Simulation summary

We ran B2GP-PLYP-D3(BJ)//ωB97X-D3(BJ) on gaseous CoCl(OH) (name: chloro(hydroxo)cobalt) (remark: not checked against measurements; spin-contaminated; an electronic state is unsure) and found that its anion vertical detachment energy is 1.94 eV.
When H2O* + F* → HF* + OH* on Mo(110) is calculated with optB88-vdW//rev-vdW-DF2 (remark: the same calculation in rev-vdW-DF2 missed its lab check), the ΔE‡ from the separately adsorbed reactants is 0.51 eV.